Simulation summary

CaMnO2 (P4/mmm) (1 + 1 superlattice) was studied in PBE0 (remark: not the ground state), where its highest spin moment of any atom equals 4.594 μ_B.

CrHfC2 (I41/amd) was studied in HSEsol, where its highest spin moment of any atom equals 2.161 μ_B.